Computed values

Calculations on a Ga atom (bonded to 4 O; 2.57 Å from the defect) at an O vacancy holding two H (charge +2; as one H on metal and a hydroxyl; the missing O was bonded to 1 Ga and 3 Zn; nearest metals Ga at 1.7 Å, Zn at 2.3 Å, Zn at 2.8 Å, Zn at 3.0 Å and Zn at 3.4 Å) in amorphous gallium-zinc oxide (1:2 Ga:Zn) with LAK on r²SCAN geometries (remark: such values missed their lab check; a learned potential made the glass) yield a NQCC C_Q for Ga-71 of 31.8 MHz.

With r²SCAN+rVV10, we obtain for the etch step NF3(g) → F (on 1 Ru) + NF2 (on 1 Ru) (NF3 breaking its N-F bond) on adsorbate-free RuO2(110) (lateral cell area of 1.18 nm²) (remark: r2SCAN+rVV10's magnetism here may be an artefact) a Bader charge of the reacting Ru atom at the transition state of 1.78 e, a Bader charge of the reacting N atom at the transition state of 0.67 e and a Bader charge of the reacting F atom at the transition state of -0.37 e.

With DFT-r2SCAN, we obtain for the aluminum–vacancy complex (Al_Y–V_O) in cubic yttrium oxide [Ia-3] (most stable configuration of each charge state) (remark: its two charges lie on unlike sites or axes; not checked against measurements) a (+2/+1) double donor level above the valence band of 2.70 eV, a ∂(ε(+2/+1) − E_VBM)/∂P of -13 meV/GPa and a pressure coefficient of the depth of the (+2/+1) charge transition level below the conduction band edge of 41 meV/GPa.

Calculations on the titanium–carbon complex (Ti_Si–C_i) in 4H-silicon carbide (4H polytype, charge -1, Cs symmetry, local vibrational mode: the 2nd highest of 3, an asymmetric Si-C-Ti stretch) with DFT-r2SCAN (remark: may lie within the host's longitudinal optical band) yield a Δω_harm (¹²C→¹³C at defect C) of -16.1 1/cm and a ¹²C→¹³C isotope shift of the harmonic frequency for one C atom 1.38 Å from the defect's C of -11.9 1/cm.

Calculations on Ge on Al's site next to a vacancy of O in α-Al2O3 [R-3c] (net spin 1 μB at charge -2 and 0 μB at charge -3) with r²SCAN + one-dimensional multiphonon theory with HSE06 coupling (remark: the same atoms are lower as another defect; a lower electronic state was found; such values missed their lab check badly, and real capture can be far faster) yield an electron trapping cross-section at room temperature, direct multiphonon mechanism, trap charge -2 before capture of 4.8e-20 cm².

Calculations on the scandium–vacancy complex (Sc_Hf–V_O) in monoclinic hafnium oxide [P21/c] (q = -1, 4-fold coordinated O site, host O–Hf bond lengths 2.14–2.25 Å) with DFT-r2SCAN (remark: the vacancy's electrons may be shared out unevenly) yield an O Bader charge (one atom, 3.0 Å from the defect center) of -1.35 e, a Hf Bader charge (one atom, 3.0 Å from the defect center) of 2.32 e, an O Bader charge (one atom, 3.1 Å from the defect center) of -1.30 e, an O Bader charge (one atom, 3.2 Å from the defect center) of -1.29 e, a Hf Bader charge (one atom, 3.4 Å from the defect center) of 2.64 e and an O Bader charge averaged over 2 atoms located 3.4 Å from the center of the defect of -1.37 e.

With CCSD(T)//PBE0-D3(BJ), we obtain for the gas-phase reaction RhF3 → RhF2 + F (remark: not checked against measurements; the program warned about an electronic state) a BDE_298 of 238.8 kJ/mol.

Calculations on hcp Ru (11-24)[1-100] symmetric tilt grain boundary containing Ag (Ru substitutional site, 2.6 Å off the boundary plane, 1 solute/0.65 nm²) with DFT-r2SCAN (remark: this method missed its lab check) yield a dopant or impurity segregation energy, bulk Ru substitutional site as zero (negative if trapped) of 0.02 eV.

With ωB97X-D3(BJ), we obtain for the exit-channel complex of the gas-phase SiF2(CH3)2 + Al(CH3)3 → SiF(CH3)3 + Al(CH3)2F ligand exchange (singlet state) an Al–F distance (bond formed in the reaction) of 1.70 Å and a MBO(Al–F) for the bond formed during the reaction of 0.93.

Calculations on the carbon–gallium complex (C_N–Ga_Al) in wurtzite aluminum nitride [P63mc] (charge +1, spin 1, about C1 symmetry, nucleus: N with 4 Al at 1.86 to 1.91 Å, 3.07 Å from the atom with the most spin) with DFT-HSE06 yield a net p-electron spin within the atom's projector augmented-wave sphere of 0.047 electrons.

With DFT-r2SCAN, we obtain for zinc-site ruthenium (Ru_Zn) in wurtzite zinc oxide (spin state with total moment 5 μB for defect charge +1 and 4 μB for defect charge 0) (remark: one charge would lose its carrier to a band; such values missed their lab check) an E_rel (q = +1, from the q = 0 geometry) of 0.85 eV, a SHR in charge state +1, from the geometry of charge state 0 of 37, an accepting-mode phonon energy ħΩ for charge state +1, along the +1/0 configuration coordinate of 19 meV, an accepting-mode phonon energy ħΩ for charge state 0, along the +1/0 configuration coordinate of 18 meV and a free-to-bound emission linewidth at 0 K (hole capture in charge state 0) of 0.37 eV.

With ωB97X-D3(BJ), we obtain for the exit-channel complex of the gas-phase Al(CH3)2Cl + BBr3 → Al(CH3)BrCl + BBr2CH3 ligand exchange (singlet state) a molar entropy at 298 K and 1 bar referenced to the isolated reactants of -184.3 J/(mol K), an internuclear distance R(Al–Br) of the additional bond between the two reactant fragments of 2.42 Å, an order of the additional aluminum-bromine bond between the two reacting species from Mayer analysis of 0.70, an internuclear distance R(H–B) of the additional bond between the two reactant fragments of 2.23 Å, an order of the additional hydrogen-boron bond between the two reacting species from Mayer analysis of 0.13 and an overall charge on the first reactant's atoms by Hirshfeld (stockholder) partitioning of -0.03 e.

With r²SCAN molecular dynamics, we obtain for the boron recoil atom in boron nitride (hexagonal BN structure, atom with 3 N neighbours, 192 atoms at 0 K, lattice from r2SCAN+rVV10, recoil direction [-0.54 -0.46 1 0.4] (43° from a bond), passing 0.8 Å from the B atom 5.0 Å along the path) a peak displacement of the struck atom (32.6 eV recoil) of 4.82 Å and a peak displacement of the struck atom (35.7 eV recoil) of 5.76 Å.

Calculations on SiHI2 on Si-precovered (15.3 nm⁻²) Ni-terminated δ-Ni2Si(100), b<a<c (simulation cell of 1.05 nm² in the surface plane) with optB88-vdW//rev-vdW-DF2 (remark: the same calculation in rev-vdW-DF2 missed its lab check on clean surfaces) yield a formation energy taking HI(g), SiH4(g) and H2(g) as reference states of -2.58 eV.

Calculations on an ordered monolayer of the alcohol C8H18O (R-OH → RO* + ½ H2, R = octyl) on clean Pt(111) with r²SCAN+rVV10 on rev-vdW-DF2 geometries (remark: not checked against measurements; a small difference, which magnifies errors) yield an energy change per molecule added on taking the packing density from 3.75 to 4.28 per nm² (negative if energy is released) of 0.5 eV and an energy change per molecule added on taking the packing density from 4.28 to 5.00 per nm² (negative if energy is released) of -0.7 eV.

With RPBE, we obtain for an O vacancy near the interface of HfO2/SiO2 on Si0.75Ge0.25(001) strained to Si (0.7 Å into the amorphous SiO2 from interface 1, the upper (001) face of Si0.75Ge0.25 against SiO2, total charge 0, reaction: Si-Si + HF → Si-F + H-Si) (remark: one path at one site in one model; the products have a lower arrangement; not checked against measurements) a reverse barrier of 2.47 eV and a reaction energy (negative = exothermic) of -1.32 eV.

Calculations on an added F atom (bonded to 1 Ga at 1.83 Å and 1 Al at 1.96 Å with an angle of 136°; 0.7 Å into the amorphous Al2O3 from the interface at the Ga face (0001) of Al0.25Ga0.75N) at a Ga dangling bond (backed by three N) with added F (charge 0; 0.2 Å into the Al0.25Ga0.75N from the interface at the Ga face (0001) of Al0.25Ga0.75N) in a stack of Al2O3 on (0001) Al0.25Ga0.75N with PBEsol ΔSCF on HSE06 geometries (remark: atoms' shifts narrowly missed their lab check; one small model of the interface; the glass has partly ordered) yield a fluorine 1s core-electron binding energy (ref. Al0.25Ga0.75N VBM, single-line experimental calibration) of 683.99 eV.

Calculations on Zn–I bond cleavage in adsorbed ZnI on Mo(110), leaving Zn* and I* with harmonic transition-state theory on optB88-vdW//rev-vdW-DF2 (remark: the same calculation in rev-vdW-DF2 missed its lab check on barriers) yield a log10 of the reverse rate constant in s⁻¹ at 300 °C, per site at unit coverages of 10.2.

With CCSD(T)//ωB97X-D3(BJ), we obtain for the exchange reaction Ni(CH2CHCH2)2(g) + SiCl(CH3)3(g) → Ni(CH2CHCH2)Cl(g) + Si(CH2CHCH2)(CH3)3(g) (remark: not checked against measurements; a large T1 diagnostic) a heat of reaction ΔH at 298 K of 84.4 kJ/mol.

With HSE06 ΔSCF, we obtain for an N atom (bonded to 3 Si at 1.68 to 1.81 Å; 2.8 Å from the defect's centre; 5.1 Å into the amorphous Si3N4 from the interface at the Ga face (0001) of GaN) at an N dangling bond (backed by two Si) (charge -1; 3.2 Å into the amorphous Si3N4 from the interface at the Ga face (0001) of GaN) in a stack of Si3N4 on the polar faces of GaN (remark: atoms' shifts narrowly missed their lab check; one small model of the interface; the defect has rebonded away from its first site) a N 1s BE shift vs. the same atom without the defect of -0.30 eV.

Calculations on a Ga atom (bonded to 4 O at 1.78 to 1.93 Å) in amorphous indium-gallium oxide (1:2 In:Ga) (pristine, quenched model 4) with HSE06 on r²SCAN geometries (remark: such values missed their lab check; a learned potential made the glass) yield a NQCC C_Q for Ga-71 of 21.4 MHz.

Calculations on the reaction Fe(CH3)2* + F* + CH4(g) → Fe(CH3)3* + HF(g) at a top Fe atom (originally bonded to 5 F) on FeF3(01-12) at its fivefold site (lateral cell area of 1.33 nm²) with RPBE//r²SCAN+rVV10 (remark: not checked against measurements; a state may be metastable; its electronic state is in doubt) yield a ΔE_rxn for the ligand-uptake step of 0.43 eV.

Calculations on Hf(HF)(NH)F* dissociation into Hf(NH)F* and HF* on the Hf/N-terminated HfN(100) surface with optB88-vdW//rev-vdW-DF2 (remark: the same calculation in rev-vdW-DF2 missed its lab check; freeing the products takes more than this barrier; a reactant or product has no intact minimum) yield an activation barrier relative to the adsorbed reactant of 0.28 eV.

With RPBE ΔSCF on r²SCAN+rVV10 geometries, we obtain for a surface O atom (bonded to Ir, and to S of the adsorbate; 0.9 Å above the adsorbate-free surface's top heavy atom) beside reacted SOCl2 (split into ClOS (on Ir and O) and Cl (on Ir)) on Ir(111), with a quarter layer of O in fcc hollows (2×2) (coverage 0.98 per nm²) (remark: other products may be lower) a BE(O 1s) relative to the Fermi edge with single-line experimental calibration of 530.81 eV.

Calculations on N on O's site next to a vacancy of Ga in beta-Ga2O3 [C2/m] (on the Ga site with 4 O neighbours at a mean 1.84 Å and the O site with 3 Ga neighbours at a mean 1.91 Å, net spin 1 μB at charge +3 and 0 μB at charge +2, in a metastable form at charge +2) with DD-r²SCAN (remark: one charge is never the lowest (negative U); the same atoms are lower as another defect; it has rearranged away from the named sites) yield a configuration coordinate displacement ΔQ for the +3/+2 transition of 2.76 amu^½ Å and a largest atomic displacement between the +3 and +2 charge states of 0.19 Å.

With r²SCAN+rVV10, we obtain for isolated Ag_ad on Ta(110) (biaxial tension, ε = 3%) (remark: the program warned about an electronic state) an adatom–Ta bond length (shortest) at the most stable site of 2.75 Å, a Δz from the clean surface's topmost atom, at the most stable binding site of 2.10 Å, a Bader charge at the most stable site of -0.45 e and an absolute value of the Hirshfeld-projected spin moment on the adatom, most stable site of 0.00 Bohr magnetons.

With HISS, we obtain for magnesium-site gold (Au_Mg) in rock salt magnesium oxide (spin state with total moment 1 μB for defect charge +2 and 2 μB for defect charge +1) (remark: the spin is unsure) a configuration coordinate displacement ΔQ for the +2/+1 transition of 1.57 amu^½ Å and a largest atomic displacement between the +2 and +1 charge states of 0.16 Å.

Calculations on oxygen at an interstitial site (O_i) in zinc blende aluminum phosphide [F-43m] (defect charge of -2) with HSE06 (partly with r²SCAN force constants) + T-matrix (remark: not checked against measurements; the defect's scattering is probably a little low; a charged defect's resonance can depend on the cell's size) yield a lowest resonance frequency of phonon scattering from scattering phase shifts, sharp and broad resonances alike of 5.1 THz.

With DFT-r2SCAN, we obtain for the manganese–vacancy complex (Mn_Ga–V_Ga) in wurtzite gallium nitride (most stable configuration of each charge state) (remark: the spin is unsure; not checked against measurements) a lowest principal value of the defect elastic dipole, q = +1, Fermi energy at the valence-band maximum (expansion positive) of -2.4 eV, a P2 (principal elastic dipole components ordered P1 ≤ P2 ≤ P3, positive = expansive), q = +1, EF = E_VBM of 0.5 eV and a largest principal elastic dipole component, q = +1, Fermi level referenced to and set at the VBM (positive sign for lattice dilation) of 5.3 eV.

Calculations on the recoil ejection of CuCl from the surface of initially clean Cu(100) with 7.9 Cl atoms added per nm² (outward kick normal to the surface on all of CuCl including shared ligands, 8 Cu-Cu, 1 Cu-Cl, 3 Cl-Cu bonds to the surface, Cu 1.66 Å below the highest atom, A = 1.01 nm², T = 0 K) with RPBE on r²SCAN geometries (remark: the same calculation in r2SCAN missed its lab check on differences between elements' cohesive energies) yield an energy cost of removing a neutral CuCl group with both fragment and surface held rigid of 2.77 eV.

With r²SCAN+rVV10, we obtain for an O vacancy plus Cl close to the interface between amorphous Al2O3 and a MoS2 monolayer (distance from interface 1 into the amorphous Al2O3: 1.5 Å) (remark: one site in one model; shallow levels aren't counted) a stable net charge for a Fermi energy anywhere between the band edges of the MoS2 monolayer of 1 e.

Calculations on Ru on Ti's site in tetragonal SrTiO3 [I4/mcm] (charge 0, spin 1, about C1 symmetry, nucleus: O with 1 Ru at 1.90 Å, 1 Ti at 2.07 Å and 3 Sr at 2.65 to 2.77 Å, 1.9 Å from the atom with the most spin) with DFT-HSE06 (remark: some of the distortion may be the host's own) yield a net p-electron spin within the atom's projector augmented-wave sphere of 0.147 electrons.